Relaxed structures from a DFT study of F on O's site next to Hf on Ge's site in GeO2 (P3121)

They can include metastable forms, forms that only their symmetry keeps from distorting, and reference structures, such as a clean host or a free molecule. Many lattices were held, and may come from another functional. Learned potentials proposed many of the starting structures, and made any amorphous part.

A supercell with the defect (1 F, 41 Ge, 1 Hf and 83 O atoms, net moment 1 μB), relaxed in HSE06:
126
Lattice="-2.4936 4.3191 -11.3491 12.4682 -4.3191 0 -9.9746 -8.6383 0" pbc="T T T"
Ge -6.096 -1.955 -11.347
Ge -3.631 2.278 -11.309
O -9.324 -4.792 -10.908
O -4.215 -4.745 -10.825
O 0.763 -4.723 -10.832
O 8.196 -0.507 -10.82
O -6.696 -0.415 -10.811
O -1.729 -0.42 -10.821
O 3.259 -0.418 -10.839
O -3.755 -7.36 -9.989
O -6.263 -3.047 -9.999
O -1.253 -3.006 -9.994
O 3.708 -3.03 -10.002
O 1.265 1.317 -9.992
O -3.76 1.222 -9.93
F 0.345 -7.546 -9.818
Hf -10.514 -4.307 -9.467
Ge -5.235 -4.344 -9.471
Ge -0.244 -4.317 -9.469
Ge 4.743 -4.316 -9.469
Ge 2.266 -0.001 -9.469
Ge 7.229 -0.029 -9.455
Ge -2.743 -0.1 -9.44
O -6.259 -5.655 -8.971
O 3.717 -5.628 -8.959
O -3.772 -1.423 -8.985
O -1.328 -5.551 -8.905
O 1.224 -1.291 -8.948
O 6.198 -1.32 -8.922
O -1.349 2.741 -8.813
O -1.773 -8.226 -8.076
O -4.289 -3.954 -8.059
O 0.762 -3.905 -8.103
O 5.698 -3.908 -8.069
O 3.257 0.394 -8.088
O -9.33 -3.791 -8.047
O -1.799 0.174 -7.99
Ge -6.12 -6.695 -7.579
Ge -1.131 -6.684 -7.597
Ge -3.63 -2.426 -7.564
Ge 1.353 -2.36 -7.576
Ge 3.861 -6.634 -7.532
Ge 6.327 -2.376 -7.544
Ge -1.181 1.702 -7.439
O 0.535 -6.895 -7.108
O -4.482 -6.91 -7.041
O -2 -2.681 -7.023
O -6.962 -2.559 -7.046
O 2.992 -2.58 -7.045
O 7.963 -2.628 -7.015
O 0.489 1.57 -6.983
O -1.945 -6.082 -6.182
O -7.012 -6.021 -6.244
O 3.001 -5.946 -6.18
O -4.459 -1.693 -6.215
O 0.486 -1.725 -6.204
O 5.48 -1.701 -6.179
O 10.472 -1.878 -6.092
Ge -8.624 -6.305 -5.67
Ge -3.598 -6.261 -5.688
Ge 1.357 -6.247 -5.699
Ge 6.373 -6.228 -5.682
Ge -1.151 -1.97 -5.677
Ge 3.836 -1.93 -5.667
Ge 8.806 -2.011 -5.62
O 3.197 -9.082 -5.193
O -4.137 -4.68 -5.202
O 0.711 -4.727 -5.167
O 5.751 -4.696 -5.158
O -1.725 -9.079 -5.139
O -1.754 -0.426 -5.149
O 3.214 -0.399 -5.134
O -8.734 -7.31 -4.254
O -3.741 -7.324 -4.312
O 1.214 -7.337 -4.348
O 8.652 -3.078 -4.252
O -6.217 -2.996 -4.326
O -1.269 -3.002 -4.277
O 3.709 -3.001 -4.299
Ge -5.169 -4.295 -3.852
Ge -2.725 -8.628 -3.784
Ge 2.233 -8.639 -3.809
Ge -0.256 -4.317 -3.776
Ge 4.746 -4.295 -3.789
Ge 9.746 -4.337 -3.754
Ge 2.255 0.018 -3.737
O -6.125 -5.687 -3.46
O -1.277 -5.621 -3.257
O 3.727 -5.609 -3.292
O 6.226 -1.296 -3.272
O 1.198 -9.914 -3.246
O 8.751 -5.662 -3.24
O 1.227 -1.274 -3.199
O 3.249 -8.21 -2.458
O -6.706 -8.179 -2.391
O -1.738 -8.224 -2.406
O -4.245 -3.932 -2.419
O 0.739 -3.907 -2.405
O 5.744 -3.897 -2.418
O 10.758 -3.899 -2.407
Ge -6.041 -6.62 -1.993
Ge 1.399 -10.993 -1.888
Ge -1.119 -6.688 -1.888
Ge 3.869 -6.679 -1.925
Ge -3.604 -2.413 -1.873
Ge 1.368 -2.382 -1.862
Ge 6.381 -2.365 -1.905
O 3.059 -11.181 -1.418
O -4.44 -6.911 -1.387
O 0.531 -6.912 -1.394
O 5.513 -6.893 -1.413
O 3.014 -2.662 -1.388
O 8.018 -2.603 -1.381
O -1.971 -2.688 -1.346
O -6.913 -5.71 -0.787
O 0.54 -10.377 -0.501
O -4.454 -10.348 -0.539
O 8.008 -6.07 -0.509
O -1.956 -6.042 -0.504
O 3.025 -6.034 -0.542
O 0.512 -1.758 -0.462
Ge 4.005 -10.509 -0.089
Ge -1.106 -10.602 0
Ge 1.387 -6.269 -0.02
Ge 6.354 -6.277 -0.019
Ge 3.877 -1.961 -0.041
